[r2SCAN+D3(BJ)+SOC] Sb₂AsS₂ [C2/m, #12], freestanding sheet, 2 ML: ionization energy = 4.58 eV
[optPBE-vdW] PdNi₇ intermetallic [Fm3̄m, #225], Au replacing Pd, sublattice concentration 1/4 (remark: doubtful: the average over energy may be far from the value at the Fermi level itself, and can even change the other way): spin polarization near the Fermi level = -61.22 %